triclinic Li2SOH2 (P1), P1 ordered phase, 58% dissimilar pairs by MACE-MPA-0 (machine-learned potential) => average volume per atom 12.0 Å³ per atom
cubic beryllium peroxide (Pa-3) by DFT (PBEsol) => average volume per atom 6.5 Å³ per atom
monoclinic ZnAl2SnN4 (Cm) by r2SCAN meta-GGA => E_f -0.80 eV atom⁻¹
cubic Mn2CoGe (F-43m) by rSCAN => density of states N(E) averaged over approximately E_F ± 0.2 eV 0.502 states/eV per atom, average Fermi velocity 3.937 10⁵ m/s, spin polarization near the Fermi level -26.83 %, largest on-site spin moment 3.775 Bohr magnetons
trigonal Cd7HgS6Se2 (P3m1) by DFT (PBEsol) => average volume per atom 25.7 Å³ per atom
orthorhombic Ba3ZrTi2O9 (Amm2), P = 6 GPa by r2SCAN meta-GGA => average volume per atom 13.0 Å³ per atom
monoclinic HfAl3C2N2 (C2/m), with the lattice vectors of HfMo3C2N2 by HISS => density of states N(E) averaged over approximately E_F ± 0.2 eV 0.134 states/eV per atom
ZnInPO (Pmc21), -2.25% uniaxial strain along [100], other dimensions held by HSE06 hybrid DFT (remark: doubtful) => calculated bandgap energy 0.38 eV
monoclinic NiTa2Ge2 (C2/m) by MACE-MPA-0 (machine-learned potential) => average volume per atom 15.2 Å³ per atom
MoNi4Cu (I422) by DFT (PBEsol) => reflectance at 589 nm 59.51 %, index of refraction at 589 nm 4.419, extinction coefficient k at 589 nm 3.781, index of refraction at 193 nm 1.262, extinction coefficient k at 193 nm 2.360
VNb3Mo3Al (R3) by DFT (PBEsol) => average volume per atom 15.8 Å³ per atom
monoclinic CuCPS (Cm) by sX-LDA => calculated bandgap energy 0.28 eV
Ti2ZrSeTe5 (P3m1) by rev-vdW-DF2 => density of states N(E) averaged over approximately E_F ± 0.2 eV 0.465 states/eV per atom
chalcopyrite cadmium silicon diphosphide by HSE06 hybrid DFT => calculated bandgap energy 2.01 eV; vs measured: band gap = 2.21 eV (chalcopyrite, 300 K, pseudodirect, undoped)
RbLiCoSe2 (I-4m2) by SevenNet-0 (machine-learned potential) (remark: not the ground state) => minimum optical phonon frequency ω_min at the Γ point (imaginary modes negative) 51.27 1/cm
monoclinic Rb2K2AgAuAs2 (Pm), with the lattice vectors of Rb2K2AgAuP2 by DFT (PBEsol) => calculated smallest direct gap 1.034 eV
orthorhombic InYSe2 (Cccm) by r2SCAN meta-GGA => average volume per atom 26.3 Å³ per atom
Eu3HgSTe3 (R3m), +1% biaxial strain in the (11-20) plane by r2SCAN meta-GGA => total magnetic moment per atom 2.62 μB/atom
hexagonal MoPd3 (P63/mmc) by PET-OMat-S (machine-learned potential) => average volume per atom 15.1 Å³ per atom
tetragonal Mg2BeZn2Te5 (I-4m2), uniaxially strained by -2.4% along [110] by MS0 => average volume per atom 29.0 Å³ per atom
ScPo (P63/mmc) by PBEsol+SOC (remark: doubtful: it includes the strain energy of another functional's geometry) => E_f -0.60 eV atom⁻¹
hexagonal Fe3Ir (P63/mmc) by r2SCAN meta-GGA (remark: doubtful: a missing or small moment may come from starting with too little spin, or none) => E_f 0.43 eV atom⁻¹
hexagonal Mg3Y3RhCuZn (P-6) by DFT (PBEsol) => average volume per atom 20.9 Å³ per atom
tetragonal HfZrNb2Ga2 (P4/mmm) by DFT (PBEsol) => density of states N(E) averaged over approximately E_F ± 0.4 eV 0.751 states/eV per atom